Simulation summary

Q: What does AMSET without the carriers' screening of phonons (r2SCAN's bands fitted to HSE06's, with spin-orbit coupling) give for Lu2MoO6 (C2/c, monoclinic)?
A: The mobility of electrons at 900 K by AMSET is 0.0 cm²/(V s), the peak power factor with electrons at 900 K by AMSET is 0.3 μW/(cm K²), the Seebeck coefficient with 10¹⁹ electrons per cm³ at 900 K by AMSET is -574 μV/K, the peak figure of merit with electrons at 900 K for an assumed lattice is 0.02, the mobility of electrons at 900 K by AMSET along the second-best axis is 0.0 cm²/(V s) and the rate at which polar phonons scatter electrons in the pure crystal at 900 K is 707.5 per ps.

Task: estimate the AMSET, without screening, in r2SCAN with spin-orbit coupling result for TlYTe2 (R-3m) (temperature: 900, carriers: electrons, doping: 19).
Answer: mobility of electrons at 900 K by AMSET 5 cm²/(V s), Seebeck coefficient with 10¹⁹ electrons per cm³ at 900 K by AMSET -536 μV/K and peak power factor with electrons at 900 K by AMSET 15.8 μW/(cm K²)